a rhombohedral CdGeN2(11-20) slab in R3m, #160 (film 5.0 angstroms in thickness) was studied in DFT (LDA), where its electron affinity χ equals 5.26 eV.

Within PBE+D3(BJ), a two-dimensional (2D) nanosheet of monoclinic BiSbTe3 in P2/m, #10 (layer count 2) is found to have an electron affinity χ of 4.35 eV.

The (001) surface of moganite (SiO2) (film 13.7 angstroms in thickness) was studied in DFT (LDA), where its electron affinity χ equals 4.99 eV. When SiO2 (amorphous) is measured, the electron affinity is 0.9 eV (298 K).

Within PBE+D3(BJ), a two-dimensional (2D) nanosheet of orthorhombic MoWSe4 in Pmma, #51 (layer count 1) is found to have an electron affinity χ of 3.66 eV.

Within WC, a rhombohedral Sn2Pb3S4Se(11-20) slab in R3m, #160 (film 8.5 angstroms in thickness) is found to have an electron affinity χ of 3.32 eV.

a trigonal AlInCu2O4(10-10) slab in P-3m1, #164 (film 5.4 angstroms in thickness) was studied in PBE+U+D3(BJ), where its electron affinity χ equals 4.45 eV.

Within DFT (LDA), a two-dimensional (2D) nanosheet of tellurobismuthite (Bi2Te3) (layer count 1) is found to have an electron affinity χ of 4.46 eV. In the lab, Bi2Te3 (R-3m) shows an electron affinity of 5.2 eV.

The (11-20) surface of NaKCl2 in R-3m (8.5 Å film) was studied in revPBE, where its electron affinity χ equals 1.52 eV.

Within DFT (LDA), a sheet of hexagonal GaTe in P63/mmc (2 layers) is found to have an electron affinity χ of 4.21 eV.

a rhombohedral GaAgNBr(11-20) slab in R3m, #160 (film 10.0 angstroms in thickness) was studied in optB86b-vdW, where its electron affinity χ equals 5.65 eV.

a trigonal MoSnCdO6(11-20) slab in P312, #149 (film 8.0 angstroms in thickness) was studied in DFT-PBE, where its electron affinity χ equals 5.63 eV.

Within DFT-PBEsol, the (001) surface of Na4SnS4 in P-421c (13.9 Å film) is found to have an electron affinity χ of 3.85 eV.

The (001) surface of diamond cubic Si in Fd-3m (6.8 Å film, hydrogen-capped) was studied in SCAN, where its electron affinity χ equals 3.57 eV.

a rhombohedral HgBe3S2Se2(11-20) slab in R3m, #160 (film 3.6 angstroms in thickness) was studied in DFT-PBE, where its electron affinity χ equals 3.33 eV.

Within DFT-PBEsol, an InP(110) slab (film 12.6 angstroms in thickness) is found to have an electron affinity χ of 4.24 eV. As measured, it has an electron affinity of 4.38 eV (single crystal, (110) face, photoelectric threshold minus gap).

Within WC, a wurtzite AlAs(11-20) slab (film 12.0 angstroms in thickness) is found to have an electron affinity χ of 3.78 eV. Measurements on AlAs (F-43m) find an electron affinity of 3.5 eV (300 K).

Within DFT (LDA), the (100) surface of TiSiO4 in Cmmm (9.4 Å film) is found to have an electron affinity χ of 7.19 eV.

a tetragonal SnPbTe2(110) slab in P4/mmm, #123 (film 6.4 angstroms in thickness) was studied in DFT-HSE06, where its electron affinity χ equals 3.23 eV.

an α-quartz GeO2(0001) slab in P3_221, #154 (film 7.7 angstroms in thickness) was studied in DFT-PBE, where its electron affinity χ equals 5.60 eV.

A sheet of SiSSe in P3m1 (1 layer) was studied in PBE+D3(BJ) (remark: doubtful), where its electron affinity χ equals 5.25 eV.

The (010) surface of Cd3SeTe2 in Imm2 (13.5 Å film) was studied in HSE06@PBE, where its electron affinity χ equals 4.03 eV.

Within DFT-PBE, a monoclinic SnBaO2(010) slab in P2_1/c, #14 (film 16.4 angstroms in thickness) is found to have an electron affinity χ of 1.09 eV.

Within DFT-PBEsol, Sn_In (site 2 of 3) in a sheet of In3AlSe4 (substitution level 1/9) is found to have an electron affinity χ of 4.47 eV.

a zinc-blende HgSe(110) slab (film 4.3 angstroms in thickness) was studied in DFT-PBEsol, where its electron affinity χ equals 4.20 eV.

Within HSE06@PBE, an orthorhombic ZrHfO4(010) slab in Pmmn, #59 (film 3.6 angstroms in thickness) is found to have an electron affinity χ of 1.76 eV.

Within revPBE+D3, a hexagonal ZnS(10-10) slab (film 9.7 angstroms in thickness) is found to have an electron affinity χ of 3.21 eV. Experimentally, ZnS (cubic, F-43m) has an electron affinity of 3.9 eV (298 K).

Within optB88-vdW, the (010) surface of Y2Sc3N5 in Immm (9.3 Å film) is found to have an electron affinity χ of 3.41 eV.

Within DFT (LDA), a monoclinic Al2In2PAs3(010) slab in Cm, #8 (film 6.2 angstroms in thickness) is found to have an electron affinity χ of 4.93 eV.

an orthorhombic Li2HOI(001) slab in Pnma, #62 (film 9.7 angstroms in thickness) was studied in PW91, where its electron affinity χ equals 2.02 eV.

A two-dimensional (2D) nanosheet of β-MgCl2 in P-3m1, #164 (layer count 2) was studied in DFT (LDA), where its electron affinity χ equals 3.20 eV.

Within HSE06@PBE, the (010) surface of α-Bi2O3 in P21/c (8.1 Å film) is found to have an electron affinity χ of 2.43 eV.

Within DFT (LDA), a zinc-blende SiGe(110) slab (d_slab = 13.9 Å, hydrogen termination) is found to have an electron affinity χ of 3.74 eV.